formula  space group  case  functional  remark  result
orthorhombic B5P2As2Sb  Imm2, no. 44  Ga_B (next to 2 As and 2 Sb), 1-in-25 replacement  vdW-DF3-opt1  doubtful: it includes the strain energy of another functional's geometry  substitution energy 1.20 eV
CoVS3  P21/m  -  r2SCAN+rVV10  -  energy of formation -0.90 eV/atom